formula; case; functional; remark; ΔG° at 25 °C [kJ mol⁻¹]
aqueous conversion of [Ga(C2H8N2)(OH)(H2O)3]²⁺ (octahedral, singlet, ligand bound by 2 amine N) to [Ga(C2H8N2)(OH)(H2O)2]²⁺ (trigonal bipyramidal, singlet, ligand bound by 2 amine N); "balanced by liquid water; ligand, in any protonation state: ethylenediamine"; LC-ωPBE-D3(BJ)/SMD//B3LYP-D4 with no outer waters; not checked against measurements; 8.2
the aqueous conversion of [TiF(H2O)5]³⁺ (octahedral, singlet) to [TiF(H2O)7]³⁺ (dodecahedral, singlet); balanced by liquid water; LC-ωPBE-D3(BJ)/SMD//B3LYP-D4 with no outer waters; not checked against measurements; 37.6